Computed values

- CaIrCoSi2 (I-4m2): r2SCAN+rVV10 N(E) within ~0.4 eV of E_F 0.348 states/eV per atom
- HfSeTe (Cm), sheet, 2 layers: HISS calculated smallest direct gap 0.703 eV
- Ac2S2Te (P-3m1): r2SCAN+D4 enthalpy of formation -2.44 eV atom⁻¹
- Sr2TiAlO6 (Fm-3m), neutral O vacancy (V_{O}), 40-atom simulation cell, with respect to the elemental phases: MACE-MPA-0 (machine-learned potential) E_f 0.03 eV
- Mg2ZnO3 (Cmmm), (010)-oriented surface, slab thickness = 19.1 Å: WC (remark: doubtful: it includes the strain energy of another functional's geometry) surface energy 1.05 J/m²
- SiGe (Imm2), Bi substituting for Ge (next to 4 Si), 1 in 16: r²SCAN ΔE_sub 1.72 eV
- LiIn2BiS2 (I-4m2): r²SCAN elastic stiffness c33 34.38 GPa, elastic stiffness c44 21.19 GPa, Poisson's ratio from the Hill-averaged bulk and shear moduli 0.311, longitudinal sound velocity v_l (polycrystalline) 3.340 km s⁻¹, transverse elastic wave velocity in the polycrystal 1.749 km s⁻¹, θ_D^el 193.4 K
- Sc2ZrCo3 (P4/mmm), Hf substituting for Sc, 1 in 8: r2SCAN+rVV10 N(E) within ~0.4 eV of E_F 0.403 states/eV per atom, spin polarization around the Fermi energy 42.60 %, total spin magnetic moment of the cell 6.378 μB, max. atomic spin moment m_s 1.237 μB
- Sc3RuPt2 (P4/mmm), (110)-oriented surface, slab thickness = 4.6 Å: HSEsol (remark: doubtful) N(E) within ~0.2 eV of E_F 0.541 states/eV per atom
- YbOs2 (P6_3/mmc): GGA-PBEsol N(E) within ~0.4 eV of E_F 2.947 states/eV per atom
- Ag2HgGeTe4 (I-42m): GGA-PBEsol lowest ω_opt(Γ) (< 0 if imaginary) 23.07 1/cm
- ScPtGa (Pnma): r²SCAN enthalpy of formation -1.17 eV atom⁻¹
- CdIn2GeAs4 (I-42m), (100)-oriented surface, slab thickness = 9.0 Å: GGA-PBEsol electron affinity 4.48 eV
- Zn2In2S5 (R3m), Ga-on-Zn substitution (Ga_{Zn}) (site 1 of 2), sublattice concentration 1/8: DFT-LDA calculated energy gap between occupied and unoccupied states 0.000 eV
- TaW2Mo (Imm2): optB86b-vdW (remark: doubtful: it includes the strain energy of another functional's geometry) enthalpy of formation -0.09 eV atom⁻¹
- Rh2Co3Ni (C2/m): HSE (remark: doubtful) cell volume per atom 12.8 Å³ per atom